Ca4EuO5 (P4/nmm, no. 129) / r2SCAN / volume 14.3 Å³/atom
NaCa2CmSe4 (I4/mmm, no. 139) / r2SCAN / calculated least direct gap 2.36 eV
V2O3(OH) (Pm, no. 6) / r2SCAN+U / density 4.36 g/cm³ / energy above competing phases 30 meV/atom
Mn2OF2 (Pna21, no. 33) / a study of an altermagnet's splitting in HSE06 (with r2SCAN+U's k-mesh correction) / mean altermagnetic splitting in HSE06 0.015 eV
GdMgAg2 (Fm-3m) / r2SCAN+rVV10 / shear modulus 14 GPa / Young's modulus 38 GPa
FeZnAs (P4/nmm, no. 129) / r2SCAN / density 7.21 g/cm³ / cohesive energy 3.11 eV/atom / states at Fermi level 0.188 per eV per atom
LaNiSiH (P4/nmm, no. 129) / r2SCAN / density of H s states at the Fermi level 0.006 per eV per atom of any kind
LiBaAs (P63/mmc, no. 194) / HSE06 / magnetic moment 0.00 μB/atom
AgHgInI6 (C2, no. 5) / PBE / magnetic moment 0.00 μB/atom
cubic perovskite CsCaF3 (Pm-3m, no. 221) / evGW0 from PBE / least direct gap by evGW0 11.75 eV
Pd3Pt3Cu2Zn4 (P4/mmm, no. 123) / r2SCAN / magnetic moment 0.00 μB/atom
Ru2HfGe (Fm-3m, no. 225) / r2SCAN / formation energy -0.69 eV/atom
Li3Sc3Pt2Sn3 (Imm2, no. 44) / r2SCAN / magnetic moment 0.00 μB/atom
BaSc(BO3)(CO3) (R3c, no. 161) / r2SCAN / bulk modulus 84 GPa
Sc2Al4O9 (P-3c1, no. 165) / r2SCAN / volume 9.5 Å³/atom
Fr2PdBr2Cl2 (Cmce, no. 64) / r2SCAN+rVV10 / formation energy -1.51 eV/atom